{"compound": "Ca₂Au₃Bi", "space_group": "P6/mmm, hexagonal", "system": "Mg at the Ca position (next to 8 Au, 4 Bi and 2 Ca), 25% Mg substitution", "method": "HSE06", "remark": "doubtful", "electronic DOS in a window of about ±0.4 eV centered on the Fermi energy [states/eV per atom]": 0.272}